{"formula": "Mg₂SiO₄ (dimagnesium silicate)", "sg": "Cmc2₁", "case": "interstitial H atom", "xc": "HSE06", "transition level above valence band (+1/-1) [eV]": 4.41, "transition level below conduction band (+1/-1) [eV]": 2.33}
{"formula": "Ta₂O₃(TeO₃)₂", "sg": "P2₁/c", "case": "interstitial H atom, at the allowed chemical potentials that minimize its formation energy", "xc": "r2SCAN with HSE06 band edges", "remark": "further charges may be stable", "formation energy with Fermi level in mid gap [eV]": 0.04}
{"formula": "beta-gallium sesquioxide", "case": "Ca–vacancy complex (Ca_Ga–Vac_Ga)", "xc": "HSE06", "remark": "Ca_Ga–v_Ga(0) can rearrange into a lower defect; Ca_Ga–v_Ga can rearrange into a lower defect", "net spin moment (charge 0) [μB]": 2}
{"formula": "HfSnS₃", "sg": "Pnma", "xc": "r2SCAN+rVV10", "computed least direct gap with spin-orbit coupling [eV]": 1.26}
{"formula": "BaNbSbO₆", "sg": "P3̄1c", "case": "substitutional Eu impurity at the Ba site", "xc": "r2SCAN with HSE06 band edges", "zero phonon line (hole capture at charge 0) [eV]": 2.53, "relaxation energy (hole capture at charge 0) [eV]": 0.46, "mean phonon energy (hole capture at charge 0) [meV]": 52, "lower bound on the Huang Rhys factor (hole capture at charge 0)": 8.7, "classical barrier to nonradiative capture (hole capture at charge 0) [eV]": 2.35, "emission peak if radiative (hole capture at charge 0) [eV]": 2.07}
{"formula": "Sc₄GeAs₂Se", "sg": "P2/m", "case": "(001) face, a half layer of AsSe termination above 2 Sc", "xc": "r2SCAN", "tensile surface stress averaged over directions [N/m]": -0.6}
{"formula": "Pr₂O₂Te (praseodymium oxytelluride)", "sg": "I4/mmm", "case": "O vacancy defect", "xc": "r2SCAN with HSE06 band edges", "remark": "further charges may be stable", "emission width at 300 K (electron capture at charge +2) [eV]": 0.48}
{"formula": "Hg2SbF5", "sg": "P1", "xc": "r2SCAN+rVV10", "computed least direct gap [eV]": 2.51, "computed band gap with spin-orbit coupling [eV]": 2.52}
{"formula": "CaGeSiO₅", "sg": "C2/c", "case": "O vacancy defect, 8f site at (0.19, 0.43, 0.91)", "xc": "HSE06", "transition level above valence band (+2/0) [eV]": 3.71, "transition level below conduction band (+2/0) [eV]": 2.01, "transition level above valence band (0/-1) [eV]": 5.37, "transition level below conduction band (0/-1) [eV]": 0.35, "transition level above valence band (-1/-2) [eV]": 5.53, "transition level below conduction band (-1/-2) [eV]": 0.19}
{"formula": "ZnGaRhO₄", "sg": "Fd3̄m", "case": "random solid solution", "xc": "r2SCAN", "mean nearest neighbour distances (Ga–O) [Å]": 1.99, "mean nearest neighbour distances (Rh–O) [Å]": 2.04}
{"formula": "PbFCl-type strontium chloride fluoride", "case": "substitutional Y impurity at the Sr site, at the allowed chemical potentials that minimize its formation energy", "xc": "r2SCAN with HSE06 band edges", "remark": "further charges may be stable", "formation energy with Fermi level at valence band top (charge +1) [eV]": -5.16}
{"formula": "ordered Ga₀.₁₂₅Al₀.₈₇₅N", "sg": "Cm", "case": "Ga vacancy defect", "xc": "r2SCAN with HSE06 band edges", "emission width at 300 K (electron capture at charge -2) [eV]": 0.55}
{"formula": "Ca₃Al₂P₄", "sg": "C2/c", "case": "substitutional O impurity at the P site, 8f site at (0.16, 0.09, 0.94)", "xc": "HSE06", "transition level above valence band (+1/-1) [eV]": 1.74, "transition level below conduction band (+1/-1) [eV]": 0.19}
{"formula": "Cu2Ga2Se3S", "sg": "C2", "case": "self-trapped electron", "xc": "r2SCAN", "remark": "no self-trapped carrier was found", "trapping energy [eV]": 0.00}
{"formula": "Mo5Al22", "sg": "Fdd2", "case": "(100) surface, ending in Al over MoAl", "xc": "r2SCAN", "outer atoms move out from slab middle (Al) [Å]": -0.01}
{"formula": "KTaS₅", "sg": "P2₁/c", "case": "substitutional P impurity at the S site, on the 4e position, fractional coordinates 0.45, 0.08, 0.05", "xc": "HSE06", "transition level above valence band (+1/0) [eV]": 0.69, "transition level below conduction band (+1/0) [eV]": 1.74, "transition level above valence band (0/-1) [eV]": 1.03, "transition level below conduction band (0/-1) [eV]": 1.39}